CCHCCHC adsorbed on Ni(111) | optB88-vdW//rev-vdW-DF2 (remark: the same calculation in rev-vdW-DF2 missed its lab check) | energy of formation from CH4(g) and H2(g) 6.45 eV
atomic Ru adsorbed on Ru(0001) | optB88-vdW//rev-vdW-DF2 (remark: the same calculation in rev-vdW-DF2 missed its lab check) | E_f vs. bulk Ru 1.26 eV
Al(CH3CH(CH3)O) adsorbed on Al-terminated Al3Ti(110) | optB88-vdW//rev-vdW-DF2 (remark: the same calculation in rev-vdW-DF2 missed its lab check) | formation energy taking Al(s), CH4(g), H2O(g) and H2(g) as the reference states 0.52 eV
Cu(CF3C(O)CC(CF3)O)(vtms) adsorbed on Al-terminated θ-CuAl2(001), vtms: vinyltrimethylsilane, SiC5H12 | rev-vdW-DF2 (remark: this method missed its lab check) | formation energy (against Cu(s), CH4(g), SiH4(g), H2O(g), HF(g) and H2(g)) 9.99 eV
N vacancy near the interface of Si3N4 on the polar faces of Al0.25Ga0.75N, interface 2, Al0.25Ga0.75N (000-1) (N face)/amorphous Si3N4, d = 3.7 Å into the Si3N4, site bonded to 3 Si atoms, Fermi level at the VBM of Al0.25Ga0.75N, against N2 molecules | HISS (remark: one site in one model; not checked against measurements) | formation energy of the defect with charge q = +2 -0.91 eV | formation energy of the defect with charge q = +1 -0.13 eV
CH2CHCC on Mo(111) | rev-vdW-DF2 (remark: this method missed its lab check) | energy of formation from CH4(g) and H2(g) 2.92 eV
F on O's site in amorphous In-Ga-Zn oxide (In:Ga:Zn = 10:1:1), at an O site originally bonded to Ga at 1.86 Å, In at 2.18 Å, In at 2.24 Å, In at 2.28 Å, Fermi level at the conduction band minimum, against ½F2 and ½O2 | hybrid DFT (HSE06) (remark: a learned potential made the glass; not checked against measurements; one site in one model; in a larger cell the conduction band may take its electrons) | formation energy at charge -1 0.56 eV
interstitial O in amorphous Ga-Zn oxide (Ga:Zn = 1:1), at a site where it rests at charge 0 as a peroxide ion, with O bonded to Zn at 2.10 Å, Ga at 2.25 Å, Ga at 2.27 Å, Zn at 2.34 Å, and O bonded to Zn at 1.98 Å, Zn at 2.06 Å, Zn at 2.06 Å, Fermi level at the conduction band minimum, against ½O2 | DFT (r2SCAN) (remark: a learned potential made the glass; not checked against measurements, and a related check on crystals missed; one site in one model) | formation energy at charge 0 1.01 eV | formation energy at charge -2 -1.48 eV
adsorbed CHC(CH)N on the Si-terminated (111) surface of CoSi2 at a preadsorbed Si coverage of 16.1 atoms nm⁻², periodic surface cell of 1.12 square nanometres | r2SCAN+rVV10//rev-vdW-DF2 (remark: the same calculation in rev-vdW-DF2 missed its lab check on clean surfaces) | ΔE_f (vs. CH4(g), NH3(g), H2(g)) 6.25 eV | coverage-induced change in adsorption energy from the clean surface (positive if weaker) 1.50 eV
atomic H on B-precovered Ir(111) (21.3 B/nm²), periodic surface cell of 1.03 square nanometres | RPBE//rev-vdW-DF2 (remark: the same calculation in rev-vdW-DF2 missed its lab check on clean surfaces; the surface itself rearranges; the search may have missed a lower arrangement of the layer) | ΔE_form, H2(g) reference -1.04 eV | coverage-induced change in adsorption energy from the clean surface (positive if weaker) -0.66 eV
molecular N2 at an interstitial site in a-In-Ga-O (In:Ga atomic ratio 1:1), at a site beside a void where it rests at charge 0 as an N2 molecule, with N bonded to In at 2.44 Å, and N bonded to In at 2.47 Å, Fermi level at the conduction band minimum, against N2 gas | hybrid DFT (HSE06) (remark: a learned potential made the glass; not checked against measurements; without dispersion; one site in one model; includes a lasting rearrangement of the glass) | formation energy at charge 0 2.31 eV
cyclo-C(O)CCCHCHCHCHCH adsorbed on Cu(111) | r2SCAN+rVV10//rev-vdW-DF2 (remark: the same calculation in rev-vdW-DF2 missed its lab check) | ΔE_f (vs. H2O(g), CH4(g), H2(g)) 12.46 eV
Ni(CH3CH(CH3)NCHCNCH(CH3)CH3)(iPr-dad) adsorbed on Si-terminated NiSi2(111), iPr-dad: 1,4-diisopropyl-1,4-diazabutadiene | RPBE//rev-vdW-DF2 (remark: the same calculation in rev-vdW-DF2 missed its lab check) | formation energy taking Ni(s), CH4(g), NH3(g) and H2(g) as the reference states 19.17 eV
cyclo[CCHCHCHCHCH] adsorbed on Si-terminated hexagonal MoSi2(10-11) | optB88-vdW//rev-vdW-DF2 (remark: the same calculation in rev-vdW-DF2 missed its lab check) | energy of formation from CH4(g) and H2(g) 5.93 eV
nitrogen substituting for oxygen in amorphous indium gallium zinc oxide (In:Ga:Zn = 5:1:6), on O site, pre-defect bond distances to Ga/In/In = 1.82/2.15/2.16 Å, E_C − E_F = 0, w.r.t. ½N2 and ½O2 | DFT (r2SCAN) (remark: a learned potential made the glass; not checked against measurements, and a related check on crystals missed; one site in one model; may include the glass's own relaxation) | formation energy at charge +1 4.55 eV | formation energy at charge -1 4.41 eV
interstitial H near the interface of Si3N4 on Si(001), 1.3 Å into the amorphous Si3N4 from interface 2, bonded to 1 N at charge +1, bonded to 1 Si at charge -1, Fermi level at the VBM of Si, against H2 molecules | HISS (remark: one site in one model; not checked against measurements) | formation energy of the defect with charge q = +1 -1.39 eV